Calculated properties

D019 NbCo₃(0001) (4.1 Å film) was studied in PET-OMat-S (machine-learned potential), where its surface energy equals 2.31 J/m². Mo₃ReS₈ [Pmm2, orthorhombic] was studied in PBE+D3(BJ), where its unit-cell edge length a equals 3.133 angstrom, its cell length b equals 12.07 angstrom and its lattice parameter c equals 5.453 angstrom. A neutral hydrogen vacancy (V_H) (site 2 of 2) in a sheet of CaH₄CdO₄ (20-atom cell, from the pure elements) was studied in RPBE, where its E_form equals 2.78 eV. 2H-AlP(101̄0) (16.7 Å film) was studied in r2SCAN, where its valence band maximum below the vacuum level equals 5.90 eV. Ga substituting for Zn (site 2 of 2) in MgZnO2 [C2/m] (1 in 6) was studied in r2SCAN, where its unit-cell edge length a equals 15.67 angstrom, its cell length b equals 3.020 angstrom, its lattice parameter c equals 5.222 angstrom, its mean dopant-site bond length (CN = 6) equals 2.080 angstrom and its change in average atomic volume equals 2.147 %. Cd substituting for In (site 2 of 3) in In3GaTe4 [P3m1] (16.7% Cd) was studied in LDA (remark: doubtful), where its cell spin magnetic moment equals 0.001 μ_B and its maximum spin magnetic moment on a single atom equals 0.000 μ_B. Measurements on NiSi (Pnma) find a work function of 4.7 eV. MnP-type NiSi(001) [Pnma, orthorhombic] (5.5 Å film) was studied in optB88-vdW, where its E_vac − EF equals 4.51 eV. IrPd(110) [P4/mmm, tetragonal] (5.8 Å film) was studied in PBE, where its E_vac − EF equals 5.17 eV. Within HSE06, Sr₂CaF₆(112̄0) [P3̄m1, trigonal] (7.9 Å film) is found to have a CBM depth below vacuum of 0.91 eV. Experiment gives SiO2 (phase not stated) a band gap of 9.0 eV (indirect). Within PBE0@PBE, coesite (SiO₂) [C2/c, monoclinic] is found to have a calculated largest energy gap near the Fermi level of 8.483 eV and a calculated electronic gap between occupied and empty levels of 8.483 eV. Within HSE06, InAlPAs [Pm, monoclinic] is found to have a calculated largest energy gap near the Fermi level of 1.803 eV and a calculated electronic gap between occupied and empty levels of 1.803 eV. A sheet of ordered Sn₀.₅Ge₀.₅Se₂ [P2/m, monoclinic] (1 layer) was studied in PBE+D3, where its calculated band gap Eg equals 0.24 eV.